Calculations on Pt1 Sb1 (space group F-43m) with WC yield an electronic density of states near the Fermi level (within about 0.2 eV) of 0.698 states/eV per atom and an average electron speed at the Fermi level of 7.941 10⁵ m/s. With DFT (PBEsol), we obtain for N1 Zr1 (space group P63/mmc) ((0001) in-plane biaxial strain of +1.5%) an electronic density of states near the Fermi level (within about 0.2 eV) of 0.253 states/eV per atom, a strain-induced change in total energy of 9.373 meV per atom and an average in-plane stress (σxx + σyy)/2 (tensile > 0) of 8.631 GPa. Calculations on CoTi (space group Pm-3m) with LAK yield an electronic density of states near the Fermi level (within about 0.2 eV) of 0.495 states/eV per atom, an average electron speed at the Fermi level of 4.387 10⁵ m/s, a spin polarization near the Fermi level of 68.43 % and a largest local magnetic moment (spin contribution) of 1.653 μB. With DFT (PBE), we obtain for FeRuCo3Ni3 (space group P-4m2) (-1% uniaxial strain along [100]) an electronic density of states near the Fermi level (within about 0.2 eV) of 1.195 states/eV per atom, a spin polarization near the Fermi level of -17.90 %, a largest local magnetic moment (spin contribution) of 2.739 μB, a strain-induced change in total energy of 0.656 meV per atom and a uniaxial normal stress (compression negative) of -1.435 GPa.